{"compound": "HgMn6Te7", "space_group": "I-4m2", "method": "MS1", "remark": "doubtful: it includes the strain energy of another functional's geometry", "E_f [eV per atom]": -0.36}
{"compound": "AlGaRh2Zr2", "space_group": "P-6m2", "method": "optB88-vdW", "remark": "doubtful: it includes the strain energy of another functional's geometry", "E_f [eV per atom]": -0.78}
{"compound": "CdMg7S6Se2", "space_group": "P3m1", "method": "PBEsol", "E_f [eV per atom]": -1.26}
{"compound": "ZrTaSi3C5", "space_group": "Cm", "method": "r2SCAN", "E_f [eV per atom]": -0.11}
{"compound": "As2Fe3HfTi", "space_group": "R3m", "method": "RPA@r2SCAN", "E_f [eV per atom]": -0.45}
{"compound": "GeSi5C2", "space_group": "Pm", "method": "HSE06", "remark": "doubtful: it includes the strain energy of another functional's geometry", "E_f [eV per atom]": 0.38}
{"compound": "Co3W", "space_group": "P-6m2", "method": "r2SCAN", "remark": "doubtful", "E_f [eV per atom]": 0.29}
{"compound": "N2NbO4Sr2Ta", "space_group": "P4bm", "method": "MS1", "remark": "doubtful: it includes the strain energy of another functional's geometry", "E_f [eV per atom]": -2.40}
{"compound": "N6Ta5Zr3", "space_group": "C2/m", "method": "BEEF-vdW", "E_f [eV per atom]": -1.00}
{"compound": "Al5Cu2NiRu2", "space_group": "Cm", "method": "r2SCAN", "E_f [eV per atom]": -0.39}
{"compound": "KPbGeO3F", "space_group": "P-6m2", "method": "r2SCAN", "E_f [eV per atom]": -1.71}
{"compound": "CrZn", "space_group": "P4/mmm", "method": "RPA@PBEsol", "remark": "not the ground state; doubtful: it includes the strain energy of another functional's geometry", "E_f [eV per atom]": 0.18}